Pd7Cu intermetallic (space group I4/mmm, tetragonal), at the lattice parameters of Ag7Cu
functional: optB88-vdW
density of states within about 0.2 eV of the Fermi level: 1.777 states/eV per atom

HfSeTe (space group C2, monoclinic)
functional: r²SCAN+rVV10
density of states within about 0.2 eV of the Fermi level: 0.093 states/eV per atom

TaCo4Ti5 intermetallic (space group P4/mmm, tetragonal)
functional: WC
density of states within about 0.2 eV of the Fermi level: 1.118 states/eV per atom

MnPdNi intermetallic (space group C2/m, monoclinic), under an applied pressure of 7.5 GPa
functional: GGA-PBEsol
density of states within about 0.2 eV of the Fermi level: 1.041 states/eV per atom
spin polarisation near the Fermi level: 13.84 %
largest spin moment on one atom: 3.370 μB